First-principles data

A C atom (in CH2O2; bonded to H and 2 O, and to C of the surface) of reacted HCOOH (turned into C2H5O2 (with CH3 from the slab, on Si)) on amorphous SiO2 with a surface Si-CH3 density of 4.1 nm⁻² (adsorbate coverage of 0.69 per nm²) was studied in PBEsol ΔSCF on r2SCAN+rVV10 geometries (remark: not checked against measurements; one small patch, and a learned potential made the glass; other products may be lower), where its C 1s XPS peak shift on the binding-energy scale (zero at C bonded to H and 2 O in gas-phase HCOOH) equals -2.43 eV.
Within PBEsol ΔSCF on r2SCAN+rVV10 geometries, a C atom (bonded to H, 2 C and Ru; one of 5 alike) of intact adsorbed (benzene)(1,3-cyclohexadiene)ruthenium on bare Ru(0001) slab (adsorbate coverage of 0.99 per nm²) (remark: not checked against measurements; partly dissociated, with a bond stretched by over 18%; at best metastable, as a reacted form is lower) is found to have a core-level C 1s binding-energy shift (relative to C bonded to H, 2 C and Ru in gaseous Ru(C6H6)(chd), 1.43, 1.52 and 2.16 Å from its heavy neighbours, after adding the adsorbate-free surface's work function) of 0.10 eV.